First-principles data

At the r2SCAN+rVV10 shifted to the HSE06 gap level, C12H19N3O2 [P-1] shows an absorption threshold for vertical transitions at α = 1 μm⁻¹ of 5.57 eV, a theoretical blueshift of the absorption onset from the bandgap of 0.29 eV, an absorption threshold for vertical transitions at α = 10 μm⁻¹ of 5.79 eV, a direct-transition absorption coefficient α(589 nm) of 0.00 per μm and a maximum theoretical PV efficiency for a 0.5-micrometer-thick absorber (direct absorption only) of 0.0 %.
According to r2SCAN+U shifted to the HSE06 gap, CsVO(PO4) [No. 19] has an absorption threshold for vertical transitions at α = 1 μm⁻¹ of 4.43 eV, a theoretical blueshift of the absorption onset from the bandgap of 0.06 eV, an absorption threshold for vertical transitions at α = 10 μm⁻¹ of 6.43 eV, a direct-transition absorption coefficient α(589 nm) of 0.00 per μm and a maximum theoretical PV efficiency for a 0.5-micrometer-thick absorber (direct absorption only) of 0.0 %.
According to r2SCAN shifted to the HSE06 gap, Na2SrPbF6 [No. 146] has an absorption threshold for vertical transitions at α = 1 μm⁻¹ of 6.19 eV, a theoretical blueshift of the absorption onset from the bandgap of 0.03 eV, an absorption threshold for vertical transitions at α = 10 μm⁻¹ of 6.58 eV, a direct-transition absorption coefficient α(589 nm) of 0.00 per μm and a maximum theoretical PV efficiency for a 0.5-micrometer-thick absorber (direct absorption only) of 0.0 %.
According to r2SCAN+rVV10 shifted to the HSE06 gap, Cs2ThIBr5 [No. 107] has an absorption threshold for vertical transitions at α = 1 μm⁻¹ of 4.73 eV, a theoretical blueshift of the absorption onset from the bandgap of 0.11 eV, an absorption threshold for vertical transitions at α = 10 μm⁻¹ of 4.91 eV, a direct-transition absorption coefficient α(589 nm) of 0.00 per μm and a maximum theoretical PV efficiency for a 0.5-micrometer-thick absorber (direct absorption only) of 0.0 %.
At the r2SCAN shifted to the HSE06 gap level, ZnSn(SO4)2 [No. 148] shows an absorption threshold for vertical transitions at α = 1 μm⁻¹ of 6.15 eV, a theoretical blueshift of the absorption onset from the bandgap of 0.56 eV, an absorption threshold for vertical transitions at α = 10 μm⁻¹ of 6.29 eV, a direct-transition absorption coefficient α(589 nm) of 0.00 per μm and a maximum theoretical PV efficiency for a 0.5-micrometer-thick absorber (direct absorption only) of 0.0 %.
According to r2SCAN shifted to the HSE06 gap, Ca2Ga2GeO7 [No. 4] has an absorption threshold for vertical transitions at α = 1 μm⁻¹ of 5.12 eV, a theoretical blueshift of the absorption onset from the bandgap of 0.13 eV, an absorption threshold for vertical transitions at α = 10 μm⁻¹ of 5.82 eV, a direct-transition absorption coefficient α(589 nm) of 0.00 per μm and a maximum theoretical PV efficiency for a 0.5-micrometer-thick absorber (direct absorption only) of 0.0 %.
According to r2SCAN+rVV10 shifted to the HSE06 gap, NH4PH2S2 [No. 67] has an absorption threshold for vertical transitions at α = 1 μm⁻¹ of 4.19 eV, a theoretical blueshift of the absorption onset from the bandgap of 0.06 eV, an absorption threshold for vertical transitions at α = 10 μm⁻¹ of 4.48 eV, a direct-transition absorption coefficient α(589 nm) of 0.00 per μm and a maximum theoretical PV efficiency for a 0.5-micrometer-thick absorber (direct absorption only) of 0.0 %.
At the r2SCAN+rVV10 shifted to the HSE06 gap level, C10H18 [No. 14] shows an absorption threshold for vertical transitions at α = 1 μm⁻¹ of 6.10 eV, a theoretical blueshift of the absorption onset from the bandgap of 0.21 eV, an absorption threshold for vertical transitions at α = 10 μm⁻¹ of 6.11 eV, a direct-transition absorption coefficient α(589 nm) of 0.00 per μm and a maximum theoretical PV efficiency for a 0.5-micrometer-thick absorber (direct absorption only) of 0.0 %.
According to r2SCAN shifted to the HSE06 gap, SiP2O7 [No. 176] has an absorption threshold for vertical transitions at α = 1 μm⁻¹ of 9.02 eV, a theoretical blueshift of the absorption onset from the bandgap of 0.82 eV, an absorption threshold for vertical transitions at α = 10 μm⁻¹ of 10.02 eV, a direct-transition absorption coefficient α(589 nm) of 0.00 per μm and a maximum theoretical PV efficiency for a 0.5-micrometer-thick absorber (direct absorption only) of 0.0 %.
According to r2SCAN+rVV10 shifted to the HSE06 gap, C34H26Co2N8O10 [No. 2] has an absorption threshold for vertical transitions at α = 1 μm⁻¹ of 3.96 eV, a theoretical blueshift of the absorption onset from the bandgap of 0.03 eV, an absorption threshold for vertical transitions at α = 10 μm⁻¹ of 4.12 eV, a direct-transition absorption coefficient α(589 nm) of 0.00 per μm and a maximum theoretical PV efficiency for a 0.5-micrometer-thick absorber (direct absorption only) of 0.0 %.
According to r2SCAN+rVV10 shifted to the HSE06 gap, C10H11BrO3 [No. 9] has an absorption threshold for vertical transitions at α = 1 μm⁻¹ of 4.86 eV, a theoretical blueshift of the absorption onset from the bandgap of 0.02 eV, an absorption threshold for vertical transitions at α = 10 μm⁻¹ of 4.90 eV, a direct-transition absorption coefficient α(589 nm) of 0.00 per μm and a maximum theoretical PV efficiency for a 0.5-micrometer-thick absorber (direct absorption only) of 0.0 %.
According to r2SCAN shifted to the HSE06 gap + spin-orbit coupling, Cs6PbF8 [No. 148] has an absorption threshold for vertical transitions at α = 1 μm⁻¹ of 5.70 eV, a theoretical blueshift of the absorption onset from the bandgap of 0.03 eV, an absorption threshold for vertical transitions at α = 10 μm⁻¹ of 5.70 eV, a direct-transition absorption coefficient α(589 nm) of 0.00 per μm and a maximum theoretical PV efficiency for a 0.5-micrometer-thick absorber (direct absorption only) of 0.0 %.
According to r2SCAN shifted to the HSE06 gap, Ca2GaAlO5 [No. 46] has an absorption threshold for vertical transitions at α = 1 μm⁻¹ of 5.21 eV, a theoretical blueshift of the absorption onset from the bandgap of 0.73 eV, an absorption threshold for vertical transitions at α = 10 μm⁻¹ of 5.94 eV, a direct-transition absorption coefficient α(589 nm) of 0.00 per μm and a maximum theoretical PV efficiency for a 0.5-micrometer-thick absorber (direct absorption only) of 0.0 %.
At the r2SCAN+rVV10 shifted to the HSE06 gap level, CsEu2I5 [No. 14] shows an absorption threshold for vertical transitions at α = 1 μm⁻¹ of 3.75 eV, a theoretical blueshift of the absorption onset from the bandgap of 0.20 eV, an absorption threshold for vertical transitions at α = 10 μm⁻¹ of 6.64 eV, a direct-transition absorption coefficient α(589 nm) of 0.00 per μm and a maximum theoretical PV efficiency for a 0.5-micrometer-thick absorber (direct absorption only) of 0.5 %.
At the r2SCAN shifted to the HSE06 gap level, kyanite (Al2SiO5) shows an absorption threshold for vertical transitions at α = 1 μm⁻¹ of 8.04 eV, a theoretical blueshift of the absorption onset from the bandgap of 0.34 eV, an absorption threshold for vertical transitions at α = 10 μm⁻¹ of 8.90 eV, a direct-transition absorption coefficient α(589 nm) of 0.00 per μm and a maximum theoretical PV efficiency for a 0.5-micrometer-thick absorber (direct absorption only) of 0.0 %.
At the r2SCAN+rVV10 shifted to the HSE06 gap level, C5H7N3S [No. 14] shows an absorption threshold for vertical transitions at α = 1 μm⁻¹ of 4.95 eV, a theoretical blueshift of the absorption onset from the bandgap of 0.01 eV, an absorption threshold for vertical transitions at α = 10 μm⁻¹ of 5.03 eV, a direct-transition absorption coefficient α(589 nm) of 0.00 per μm and a maximum theoretical PV efficiency for a 0.5-micrometer-thick absorber (direct absorption only) of 0.0 %.
At the r2SCAN+rVV10 shifted to the HSE06 gap level, C15H16N2OS [No. 4] shows an absorption threshold for vertical transitions at α = 1 μm⁻¹ of 4.25 eV, a theoretical blueshift of the absorption onset from the bandgap of 0.01 eV, an absorption threshold for vertical transitions at α = 10 μm⁻¹ of 4.30 eV, a direct-transition absorption coefficient α(589 nm) of 0.00 per μm and a maximum theoretical PV efficiency for a 0.5-micrometer-thick absorber (direct absorption only) of 0.0 %.
According to r2SCAN+rVV10 shifted to the HSE06 gap, C15H17AgN2O2S [No. 2] has an absorption threshold for vertical transitions at α = 1 μm⁻¹ of 4.11 eV, a theoretical blueshift of the absorption onset from the bandgap of 0.12 eV, an absorption threshold for vertical transitions at α = 10 μm⁻¹ of 4.68 eV, a direct-transition absorption coefficient α(589 nm) of 0.00 per μm and a maximum theoretical PV efficiency for a 0.5-micrometer-thick absorber (direct absorption only) of 0.0 %.
According to r2SCAN shifted to the HSE06 gap, Sr4CaAu2O8 [No. 139] has an absorption threshold for vertical transitions at α = 1 μm⁻¹ of 3.71 eV, a theoretical blueshift of the absorption onset from the bandgap of 0.88 eV, an absorption threshold for vertical transitions at α = 10 μm⁻¹ of 4.68 eV, a direct-transition absorption coefficient α(589 nm) of 0.00 per μm and a maximum theoretical PV efficiency for a 0.5-micrometer-thick absorber (direct absorption only) of 0.8 %.
At the r2SCAN+rVV10 shifted to the HSE06 gap level, Rb2PuCl5 [Pnma] shows an absorption threshold for vertical transitions at α = 1 μm⁻¹ of 3.55 eV, a theoretical blueshift of the absorption onset from the bandgap of 0.07 eV, an absorption threshold for vertical transitions at α = 10 μm⁻¹ of 6.13 eV, a direct-transition absorption coefficient α(589 nm) of 0.00 per μm and a maximum theoretical PV efficiency for a 0.5-micrometer-thick absorber (direct absorption only) of 0.9 %.
At the r2SCAN+rVV10 shifted to the HSE06 gap level, C6H15BrN3NaO3 [No. 159] shows an absorption threshold for vertical transitions at α = 1 μm⁻¹ of 6.03 eV, a theoretical blueshift of the absorption onset from the bandgap of 0.20 eV, an absorption threshold for vertical transitions at α = 10 μm⁻¹ of 7.02 eV, a direct-transition absorption coefficient α(589 nm) of 0.00 per μm and a maximum theoretical PV efficiency for a 0.5-micrometer-thick absorber (direct absorption only) of 0.0 %.
At the r2SCAN+rVV10 shifted to the HSE06 gap level, C15H18O3 [No. 5] shows an absorption threshold for vertical transitions at α = 1 μm⁻¹ of 3.75 eV, a theoretical blueshift of the absorption onset from the bandgap of 0.68 eV, an absorption threshold for vertical transitions at α = 10 μm⁻¹ of 4.56 eV, a direct-transition absorption coefficient α(589 nm) of 0.00 per μm and a maximum theoretical PV efficiency for a 0.5-micrometer-thick absorber (direct absorption only) of 0.9 %.
At the r2SCAN+rVV10 shifted to the HSE06 gap level, RbKTcCl6 [No. 163] shows an absorption threshold for vertical transitions at α = 1 μm⁻¹ of 3.46 eV, a theoretical blueshift of the absorption onset from the bandgap of 0.07 eV, an absorption threshold for vertical transitions at α = 10 μm⁻¹ of 4.01 eV, a direct-transition absorption coefficient α(589 nm) of 0.00 per μm and a maximum theoretical PV efficiency for a 0.5-micrometer-thick absorber (direct absorption only) of 1.0 %.
At the r2SCAN+rVV10 shifted to the HSE06 gap level, ordered Rb0.5Na0.5I [No. 166] shows an absorption threshold for vertical transitions at α = 1 μm⁻¹ of 4.75 eV, a theoretical blueshift of the absorption onset from the bandgap of 0.01 eV, an absorption threshold for vertical transitions at α = 10 μm⁻¹ of 5.61 eV, a direct-transition absorption coefficient α(589 nm) of 0.00 per μm and a maximum theoretical PV efficiency for a 0.5-micrometer-thick absorber (direct absorption only) of 0.0 %.